Simulation summary

According to PET-MAD-S 1.6 (machine-learned potential), Mg3PtGa3Ge2 (P-62m) (remark: without LO-TO splitting) has a highest Γ-point phonon frequency of 232 cm-1.
At the GGA-PBEsol level, TaNbInSi (P-3m1) (remark: without LO-TO splitting) shows a highest Γ-point phonon frequency of 447 cm-1.
At the MACE-MPA-0 (machine-learned potential) level, Fe5Zn (Cmmm) (remark: without LO-TO splitting) shows a highest Γ-point phonon frequency of 275 cm-1.
According to EAM (force field), Ag4Pd2Ti (No. 12) (remark: doubtful: it relaxed to a cell whose proportions differ from the given one's by over 8%; without LO-TO splitting) has a highest Γ-point phonon frequency of 236 cm-1.
At the r²SCAN level, AlGeIr2Mn2Ti2 (No. 115) (remark: without LO-TO splitting) shows a highest Γ-point phonon frequency of 349 cm-1.
At the PET-MAD-S 1.6 (machine-learned potential) level, ordered In0.75Al0.25B2 (No. 191) (remark: without LO-TO splitting) shows a highest Γ-point phonon frequency of 839 cm-1.
At the r²SCAN level, rocksalt tantalum(IV) carbide (No. 225) (+1.6% biaxial strain in the (001) plane) (remark: without LO-TO splitting) shows a highest Γ-point phonon frequency of 546 cm-1.
According to SevenNet-l3i5 (machine-learned potential), Al3CoY3Zn2 (No. 189) (remark: without LO-TO splitting) has a highest Γ-point phonon frequency of 269 cm-1.